First-principles data

Within DFT-r2SCAN, Mg3Zn2S5 (space group I-4m2) is found to have a static dielectric constant of 7.2.

Within DFT-PBEsol, TaAg₃SSe₃ (space group R3m) (-0.75% (0001) biaxial strain) is found to have a static dielectric constant of 5.9.

Within DFT-r2SCAN, Na3In3Se4S2 (space group C2/m) is found to have a static dielectric constant of 14.6.

Within DFT-r2SCAN, PbAgTeF (space group P4/nmm) (at a pressure of 6 GPa) is found to have a static dielectric constant of 39.7.

Within DFT-PBEsol, MgAu2GeS2Se2 (space group C2) (remark: doubtful) is found to have a static dielectric constant of 9.7.

Within DFT-PBEsol, Sr₂OPo (space group P4/nmm) ([001], [110] shear strain component = +4.5%) is found to have a static dielectric constant of 14.3.

RbAuS2 (space group P4/mbm) was studied in DFT-PBEsol, where its static dielectric constant equals 9.1.

Within DFT-PBEsol, Pt₂MgBaO₆ (space group Amm2) (remark: doubtful) is found to have a static dielectric constant of 17.8.

Within DFT-PBEsol, CdNaKTe₂ (space group I4̄m2) (remark: doubtful) is found to have a static dielectric constant of 17.0.

ordered Ba₀.₈Sr₀.₂O (space group I4/m) ([110], [001] shear strain component = +3.38%) was studied in DFT-r2SCAN, where its static dielectric constant equals 51.9.

Within DFT-PBEsol, ZnMgGeO₄ (space group Cmc2₁) is found to have a static dielectric constant of 19.6.

Within DFT-r2SCAN, MgCdO2 (space group I-42d) is found to have a static dielectric constant of 7.7.

Within DFT-r2SCAN, Be4SeO3 (space group P-43m) is found to have a static dielectric constant of 12.4.

Within DFT-PBEsol, ZnLuPO (space group R3̄m) (remark: doubtful) is found to have a static dielectric constant of 18.8.

Within DFT-PBEsol, ordered Na₀.₅Li₀.₅Cl₀.₅I₀.₅ (space group Cc) is found to have a static dielectric constant of 5.2.

Al₂TeSe₄ (space group I4/m) (-1% uniaxial deformation along [110]) was studied in SOGGA, where its static dielectric constant equals 17.5.

VLiNaKSe₄ (space group I4̄) was studied in r²SCAN+D3(BJ) (remark: doubtful), where its static dielectric constant equals 10.3.

Within DFT-r2SCAN, SnInF₅ (space group Immm) (-1.5% (001) biaxial strain) is found to have a static dielectric constant of 10.8.

Ba3SrCl4Br4 (space group I4mm) was studied in DFT-PBEsol, where its static dielectric constant equals 8.1.

Within DFT-PBEsol, Y2ScInN4 (space group Cmmm) (+1.2% biaxial strain in the (001) plane) (remark: doubtful) is found to have a static dielectric constant of 143.1.

MgCdBaTe₃ (space group Cmcm) was studied in DFT-PBEsol (remark: doubtful), where its static dielectric constant equals 22.7.

Within DFT-PBEsol, CsK3H4 (space group I4/mmm) is found to have a static dielectric constant of 12.1.

Experiment gives CaNb2O6 (Pbcn) a static permittivity of 22.8 (298 K, component 11, at 5-500 kHz). calcium metaniobate (space group C2/m) was studied in DFT-PBEsol, where its static dielectric constant equals 16.1.

When unstrained BeO (P63mc) is measured, the static permittivity is 6.5 (ceramic, at 1 MHz). Within DFT (LDA), wurtzite beryllium monoxide (+2% (101̄0) biaxial strain, out-of-plane dimension fixed) is found to have a static dielectric constant of 7.3.